Ag2HfTeO6 in R3; DFT-r2SCAN; in-plane (ab) electron effective mass: 0.35 m_0; me* along c: 0.45 m_0
CdNiF4 in Cmmm; r2SCAN+U; me* along c: 0.48 m_0; effective mass of electrons along the crystallographic b axis: 0.50 m_0; electron effective mass along a: 0.51 m_0
As2Te2S in R-3m, No. 166; r2SCAN+rVV10; in-plane (ab) electron effective mass: 0.11 m_0; me* along c: 0.33 m_0
PbBi6PtI12 in R-3, No. 148; r2SCAN+rVV10; in-plane (ab) electron effective mass: 1.0 m_0; me* along c: 0.68 m_0
MgSnVF6 in P-31c; r2SCAN+U; in-plane (ab) electron effective mass: 0.90 m_0; me* along c: 0.85 m_0
BaPuV2O8 in C2/m, No. 12; DFT-r2SCAN; electron effective mass along a: 33 m_0; effective mass of electrons along the crystallographic b axis: 46 m_0
CaAg2MnBr6 in R-3, No. 148; r2SCAN+U+rVV10; in-plane (ab) electron effective mass: 0.30 m_0; me* along c: 0.38 m_0
K2LaSmS4 in P2/m, No. 10; r2SCAN+rVV10; electron effective mass at 13° from the a axis: 0.58 m_0; effective mass of electrons along the crystallographic b axis: 0.64 m_0; effective electron mass at 13° to the ab-plane normal: 0.79 m_0
Nd2ThS5 in Pnma; DFT-r2SCAN; effective mass of electrons along the crystallographic b axis: 0.56 m_0; electron effective mass along a: 0.64 m_0; me* along c: 1.1 m_0
Bi3ScS6 in P21/m, No. 11; r2SCAN+rVV10; me* at 11° from c: 0.47 m_0; effective mass of electrons along the crystallographic b axis: 0.61 m_0; electron effective mass m* along a direction tilted 11° from the reciprocal axis a*: 0.76 m_0
C10H18N2O8Zn in P21/c, No. 14; r2SCAN+rVV10; effective mass of electrons along the crystallographic b axis: 15 m_0; me* along c: 31 m_0
Li12PuN6 in R-3, No. 148; DFT-r2SCAN; in-plane (ab) electron effective mass: 11 m_0; me* along c: 31 m_0
Mg2CdP2 in P3m1, No. 156; DFT-r2SCAN; in-plane (ab) electron effective mass: 0.27 m_0; me* along c: 0.28 m_0
CuN4H12I4 in C2/m, No. 12; r2SCAN+rVV10; electron m* at 28° relative to [101]: 1.0 m_0; effective mass of electrons along the crystallographic b axis: 30 m_0
SrGa3Al9O19 in P63/mmc, No. 194; DFT-r2SCAN; in-plane (ab) electron effective mass: 0.42 m_0; me* along c: 0.68 m_0
C14H18N2OS in P-1, No. 2; r2SCAN+rVV10; electron m* at 12° relative to [1−10]: 3.2 m_0; me* at 15° from c: 7.2 m_0; electron m* at 16° relative to [110]: 15 m_0
Ba5As3H in P63/mcm, No. 193; r2SCAN+rVV10; in-plane (ab) electron effective mass: 0.95 m_0; me* along c: 0.35 m_0
Li3Ni2OsO6 in C2/m; r2SCAN+U; electron effective mass along a: 1.2 m_0; effective mass of electrons along the crystallographic b axis: 1.3 m_0
MgSbAsO6 in P-31c, No. 163; DFT-r2SCAN; in-plane (ab) electron effective mass: 0.33 m_0; me* along c: 0.44 m_0
AmGeO in R-3m; DFT-r2SCAN; in-plane (ab) electron effective mass: 2.0 m_0; me* along c: 1.6 m_0
NaMoO3(IO3) in P21, No. 4; DFT-r2SCAN; effective mass of electrons along the crystallographic b axis: 0.60 m_0; electron effective mass along a: 0.65 m_0
MnTaNbO6 in P21212, No. 18; r2SCAN+U; me* along c: 11 m_0; electron effective mass along a: 12 m_0; effective mass of electrons along the crystallographic b axis: 13 m_0
RhTeCl in C2/m, No. 12; r2SCAN+rVV10; effective mass of electrons along the crystallographic b axis: 0.45 m_0; effective electron mass at 6° to the ab-plane normal: 0.46 m_0; electron effective mass at 6° from the a axis: 0.82 m_0
Li2HgSiTe4 in I-42m; r2SCAN+rVV10; in-plane (ab) electron effective mass: 0.15 m_0; me* along c: 0.29 m_0